{"compound": "TiZrWN3", "space_group": "P-6", "system": "on the lattice of TiNbWN3", "method": "r2SCAN", "phonon-limited resistivity at 300 K [μΩ cm]": 33.8}
{"compound": "Y₃Si₂", "space_group": "P4/mbm", "method": "PBEsol", "phonon-limited resistivity at 300 K [μΩ cm]": 84.9}
{"compound": "LaW₂Al₄", "space_group": "I4/mmm", "method": "r2SCAN", "phonon-limited resistivity at 300 K [μΩ cm]": 31.2}
{"compound": "Hf4GeC2P", "space_group": "P-6m2", "method": "r2SCAN", "phonon-limited resistivity at 300 K [μΩ cm]": 29.1}
{"compound": "HfRuPdGa", "space_group": "I4̄m2", "method": "PBEsol", "phonon-limited resistivity at 300 K [μΩ cm]": 14.7}
{"compound": "AlB2-type ZrB₂", "method": "PBEsol", "phonon-limited resistivity at 300 K [μΩ cm]": 4.8, "experiment": "resistivity = 9.2 μΩ cm (298 K)"}
{"compound": "ZrV2", "space_group": "I4/mmm", "method": "PBEsol", "phonon-limited resistivity at 300 K [μΩ cm]": 57.1}
{"compound": "SrPd₂Zn", "space_group": "R3̄m", "method": "r2SCAN", "phonon-limited resistivity at 300 K [μΩ cm]": 7.3}
{"compound": "HfTa2W3", "space_group": "P-3m1", "method": "r2SCAN", "phonon-limited resistivity at 300 K [μΩ cm]": 19.9}
{"compound": "YAu₂In", "space_group": "Fm3̄m", "system": "keeping the ZrAu₂In lattice", "method": "r2SCAN", "phonon-limited resistivity at 300 K [μΩ cm]": 16.9}
{"compound": "ZrZn₆", "space_group": "Fm3̄m", "method": "PBEsol", "phonon-limited resistivity at 300 K [μΩ cm]": 121.6}
{"compound": "Ca₂YZn₃", "space_group": "P4/mmm", "method": "PBEsol", "phonon-limited resistivity at 300 K [μΩ cm]": 29.4}
{"compound": "ordered Mo₀.₅W₁.₅Ta", "space_group": "P4/mmm", "method": "r2SCAN", "phonon-limited resistivity at 300 K [μΩ cm]": 4.7}
{"compound": "TiCoAl", "space_group": "I4mm", "system": "-1% uniaxial strain parallel to [001]", "method": "PBEsol", "phonon-limited resistivity at 300 K [μΩ cm]": 41.1}
{"compound": "ordered W₀.₇₅Mo₀.₂₅Si₂", "space_group": "P4/mmm", "method": "r2SCAN", "phonon-limited resistivity at 300 K [μΩ cm]": 12.5}
{"compound": "NbPt", "space_group": "P4/mmm", "method": "r2SCAN", "phonon-limited resistivity at 300 K [μΩ cm]": 9.8}